| Compound | Symmetry | System | Functional | Theoretical smallest direct gap [eV] |
|---|---|---|---|---|
| C16H14IN3S2 | No. 1 | at 6 GPa | HSE06+D3(BJ) | 3.330 |